First-principles data

When substitutional Al on the Zr site with a paired O vacancy at the 180° domain boundary on the (010) plane in polar Pca2₁ ZrO₂ (Pbca-type wall reversing the tetragonal pattern but keeping polar-layer registry, q = +1 complex involving a 3-coordinate O site, at (0, 0, 0) and (-0.25, -0.25, -0.25) in the paraelectric parent cell, one per 54 Å² of wall) is calculated with HSE06 on r²SCAN+rVV10 geometries (remark: not checked against measurements; the defect partly reverses its neighbours; the defect changes its form as the wall passes; a layer can be half reversed, so the wall's places are only nominal; a lower form, in which an atom hops or much of the host moves, isn't counted; uncorrected for its images' field, which can attract the wall), the defect–domain-wall binding energy (positive = attractive) is -0.083 eV.
We ran PBEsol on r²SCAN+rVV10 geometries on a vacancy of oxygen at the 180-degree domain wall on (010) in polar orthorhombic (Pca21) HfO₂ (with the tetragonal pattern kept and the polar layers in register, at +1% biaxial strain across the polar axis, charge +2, defect at (0.25, 0.75, 0.25) of the non-polar parent's cell, 3-fold O site, one defect per 53 Å² of wall) (remark: not checked against measurements; the wall slides freely from some places; the wall is held partway through a step, so it depends on the defects' spacing; uncorrected for its images' field, which can attract the wall) and found that its defect–domain-wall binding energy (positive = attractive) is 0.516 eV.
We ran PBEsol on r²SCAN+rVV10 geometries on Sc substituting for Zr at the 180° domain wall on (010) in ferroelectric orthorhombic (Pca2_1) ZrO₂ (tetragonal order reversed and polar layers in registry across the DW (local Pbca structure), defect charge -1, site (0, 0, 0) of the nonpolar reference cell, 1 defect/54 Å² of DW) (remark: not checked against measurements; uncorrected for its images' field, which can attract the wall) and found that its defect–domain-wall binding energy (positive = attractive) is 0.017 eV and its absolute value of the defect energy difference between the two domains is 0.001 eV.
We ran HSE06 on r²SCAN+rVV10 geometries on substitutional La on the Hf site with a paired O vacancy at the 180° domain boundary on the (010) plane in polar Pca2₁ Hf₀.₅Zr₀.₅O₂ (reversed-tetragonal, in-register-polar-layer wall (locally Pbca), cations ordered in c-alternating planes, charge +1, defect at (0, 0, 0) and (0.25, -0.25, 0.25) in non-polar parent fractional coordinates, 3-coordinated O site, defect density one per 53 Å² of wall) (remark: not checked against measurements; the defect's form is only metastable; a lower form, in which an atom hops or much of the host moves, isn't counted; uncorrected for its images' field, which can attract the wall) and found that its defect–domain-wall binding energy (positive = attractive) is 0.063 eV.
We ran HSE06 on r²SCAN+rVV10 geometries on Cd dopant on the Zn sublattice at the (213̄0)-plane 180° domain wall in wurtzite ZnO (IDB* wall with one kink per 2.5 unit cells, moving by kink propagation, q = 0, wall area per defect 89 Å²) (remark: not checked against measurements) and found that its defect–domain-wall binding energy (positive = attractive) is 0.010 eV and its absolute value of the defect energy difference between the two domains is 0.001 eV.
We ran r²SCAN on r²SCAN+rVV10 geometries on Mn in place of Zn at the 180° domain wall on (21-30) in wurtzite ZnO (an IDB* with a kink every 2½ cells, whose step moves those kinks, charge 0, one defect per 89 Å² of wall) (remark: not checked against measurements) and found that its defect–domain-wall binding energy (positive = attractive) is 0.014 eV and its absolute value of the defect energy difference between the two domains is 0.000 eV.
We ran LDA on r²SCAN+rVV10 geometries on Mg dopant on the Ga sublattice at the (112̄0)-plane 180° domain wall in wurtzite GaN (armchair polarity inversion boundary, -1 charge state, one defect for every 114 Å² of boundary) (remark: not checked against measurements; uncorrected for its images' field, which can attract the wall) and found that its defect–domain-wall binding energy (positive = attractive) is 0.042 eV and its absolute value of the defect energy difference between the two domains is 0.000 eV.
We ran HSE06 on r²SCAN+rVV10 geometries on a dopant–vacancy pair (Fe on Ti, vacancy on O) at the 180° domain wall parallel to (100) in tetragonal BaTiO₃ (clamped in a and b to SrTiO₃, in the +1 charge state, at (0.5, 0.5, 0.5) and (0.5, 0, 0.5) of the paraelectric parent's unit cell, with 65 Å² of domain wall per defect) (remark: not checked against measurements; uncorrected for its images' field, which can attract the wall) and found that its defect–domain-wall binding energy (positive = attractive) is 0.009 eV and its absolute value of the defect energy difference between the two domains is 0.000 eV.
We ran r²SCAN+rVV10 on N dopant on the O sublattice at the (213̄0)-plane 180° domain wall in wurtzite ZnO (IDB* wall with one kink per 2.5 unit cells, moving by kink propagation, q = -1, wall area per defect 89 Å²) (remark: not checked against measurements; uncorrected for its images' field, which can attract the wall) and found that its defect–domain-wall binding energy (positive = attractive) is 0.034 eV and its absolute value of the defect energy difference between the two domains is 0.000 eV.